Computed values

Q: What does HSE06@PBE give for ordered Be5Zn0.5Cd0.5O6 (space group P1) (+1% isotropic strain within the (010) plane)?
A: The theoretical E_g^dir is 4.915 eV.

Q: What does LDA give for ordered CdSe0.75S0.25 (space group P-43m) (+0.5% isotropic strain within the (001) plane)?
A: The theoretical E_g^dir is 0.283 eV.

Task: estimate the r2SCAN result for hexagonal BaH2.
Answer: theoretical E_g^dir 3.290 eV

Q: What does PBE0@PBE give for SnC3 (space group P-4m2) (-1.6% axial strain in the [001] direction)?
A: The theoretical E_g^dir is 2.086 eV.